DFT results

* Al-site Cl at the [11̄0] symmetric tilt Σ3 (111) grain boundary in CsCl-type IrAl, one solute atom per 0.62 nm²: DFT (r2SCAN) (remark: not checked against measurements) min E_seg vs. substitutional solute in bulk IrAl (E_seg < 0: segregation favored) -1.91 eV